Calculations on Y6GaAs2Se3 (C2/m) with r2SCAN yield a modulus of the arsenic nuclear quadrupole coupling e²Qq/h of 11.9 MHz and an As NQR frequency ν_NQR (highest line) of 6.00 MHz.

Calculations on VCoPd (C2/m) with r2SCAN yield a modulus of the cobalt nuclear quadrupole coupling e²Qq/h of 10.4 MHz, a Co NQR frequency ν_NQR (highest line) of 2.13 MHz, a main component V_zz of the EFG tensor at Pd of 1.57 ×10²¹ V/m², a (V_xx − V_yy)/V_zz at the Pd site of 0.71, a modulus of the palladium nuclear quadrupole coupling e²Qq/h of 25.0 MHz and a Pd NQR frequency ν_NQR (highest line) of 6.95 MHz.

Calculations on Zr3Cu3Al2 (P63/mcm) with r2SCAN yield a modulus of the copper nuclear quadrupole coupling e²Qq/h of 0.871 MHz, a Cu NQR frequency ν_NQR (highest line) of 0.442 MHz, a main component V_zz of the EFG tensor at Al of -0.21 ×10²¹ V/m², a (V_xx − V_yy)/V_zz at the Al site of 0.00, a modulus of the aluminum nuclear quadrupole coupling e²Qq/h of 0.735 MHz and an Al NQR frequency ν_NQR (highest line) of 0.220 MHz.

With r2SCAN, we obtain for Zr2AuZn6 (P-3m1) a modulus of the zinc nuclear quadrupole coupling e²Qq/h of 5.58 MHz and a Zn NQR frequency ν_NQR (highest line) of 1.48 MHz.

With r2SCAN, we obtain for CaZnO2 (Pna21) a modulus of the zinc nuclear quadrupole coupling e²Qq/h of 6.25 MHz and a Zn NQR frequency ν_NQR (highest line) of 1.76 MHz.

With r2SCAN, we obtain for Ag3ZnAl2 (Pmmn) a modulus of the aluminum nuclear quadrupole coupling e²Qq/h of 4.16 MHz and an Al NQR frequency ν_NQR (highest line) of 1.23 MHz.

With r2SCAN, we obtain for K2Cu2TiS4 (P42/mcm) a modulus of the copper nuclear quadrupole coupling e²Qq/h of 9.26 MHz, a Cu NQR frequency ν_NQR (highest line) of 4.76 MHz, a main component V_zz of the EFG tensor at Ti of 1.23 ×10²¹ V/m², a (V_xx − V_yy)/V_zz at the Ti site of 0.00, a modulus of the titanium nuclear quadrupole coupling e²Qq/h of 7.33 MHz and a Ti NQR frequency ν_NQR (highest line) of 1.57 MHz.

With r2SCAN+rVV10, we obtain for C10H12IN3O (P-1) a modulus of the iodine nuclear quadrupole coupling e²Qq/h of 70.1 MHz and an I NQR frequency ν_NQR (highest line) of 20.3 MHz.

With r2SCAN, we obtain for LaMgGa3 (I-4m2) a modulus of the magnesium nuclear quadrupole coupling e²Qq/h of 6.80 MHz and a Mg NQR frequency ν_NQR (highest line) of 2.04 MHz.

Calculations on LaZnGa3 (I4mm) with r2SCAN yield a modulus of the zinc nuclear quadrupole coupling e²Qq/h of 1.09 MHz and a Zn NQR frequency ν_NQR (highest line) of 0.327 MHz.

Calculations on Pd8Sb2As (C2/m) with r2SCAN yield a modulus of the arsenic nuclear quadrupole coupling e²Qq/h of 39.2 MHz and an As NQR frequency ν_NQR (highest line) of 20.5 MHz.

Calculations on CaNiRhP2 (I-4m2) with r2SCAN yield a modulus of the nickel nuclear quadrupole coupling e²Qq/h of 4.16 MHz, a Ni NQR frequency ν_NQR (highest line) of 2.08 MHz, a main component V_zz of the EFG tensor at Rh of -0.85 ×10²¹ V/m², a (V_xx − V_yy)/V_zz at the Rh site of 0.00, a main component V_zz of the EFG tensor at P of 4.83 ×10²¹ V/m² and a (V_xx − V_yy)/V_zz at the P site of 0.06.

Calculations on CaCoAs2O7 (P21/c) with r2SCAN+U yield a modulus of the cobalt nuclear quadrupole coupling e²Qq/h of 76.8 MHz and a Co NQR frequency ν_NQR (highest line) of 14.8 MHz.

With r2SCAN, we obtain for Ca2Au3ZnGa4 (P-4m2) a modulus of the zinc nuclear quadrupole coupling e²Qq/h of 4.16 MHz and a Zn NQR frequency ν_NQR (highest line) of 1.25 MHz.

With r2SCAN+rVV10, we obtain for Tl2YGaCl6 (R-3) a modulus of the gallium nuclear quadrupole coupling e²Qq/h of 6.43 MHz, a Ga NQR frequency ν_NQR (highest line) of 3.22 MHz, a main component V_zz of the EFG tensor at Cl of 3.13 ×10²¹ V/m², a (V_xx − V_yy)/V_zz at the Cl site of 0.14, a modulus of the chlorine nuclear quadrupole coupling e²Qq/h of 6.19 MHz and a Cl NQR frequency ν_NQR (highest line) of 3.10 MHz.

Calculations on ZnInGaTeS3 (P1) with r2SCAN+rVV10 yield a modulus of the indium nuclear quadrupole coupling e²Qq/h of 58.1 MHz, an In NQR frequency ν_NQR (highest line) of 9.68 MHz, a main component V_zz of the EFG tensor at Ga of 0.92 ×10²¹ V/m², a (V_xx − V_yy)/V_zz at the Ga site of 0.64, a modulus of the gallium nuclear quadrupole coupling e²Qq/h of 3.81 MHz and a Ga NQR frequency ν_NQR (highest line) of 2.03 MHz.